When an K atom dissolved interstitially in amorphous MoN (seeded in the largest open-volume sites and relaxed, site-averaged) is calculated with PBEsol on r2SCAN geometries (remark: the same calculation in r2SCAN missed its lab check; a learned potential made the glass; other atoms move most in some hops; the glass settled further at some sites; single hops understate the barrier to diffusion), the minimum single-hop barrier is 1.72 eV.
When an Bi atom dissolved interstitially in amorphous TiB₂ (seeded in the largest open-volume sites and relaxed, site-averaged) is calculated with RPBE on r2SCAN geometries (remark: the same calculation in r2SCAN missed its lab check; a learned potential made the glass; the glass settled further at some sites; single hops understate the barrier to diffusion), the minimum single-hop barrier is 4.59 eV.
When an extra Ga atom in amorphous Ru50Ti50 (relaxed from the largest voids, mean over sites) is calculated with RPBE on r2SCAN geometries (remark: the same calculation in r2SCAN missed its lab check; a learned potential made the glass; single hops understate the barrier to diffusion), the minimum single-hop barrier is 1.12 eV.
When an Re atom dissolved interstitially in amorphous Cu₅₀Ta₅₀ (seeded in the largest open-volume sites and relaxed, site-averaged) is calculated with RPBE on r2SCAN geometries (remark: the same calculation in r2SCAN missed its lab check; a learned potential made the glass; other atoms move most in some hops; single hops understate the barrier to diffusion), the minimum single-hop barrier is 1.15 eV.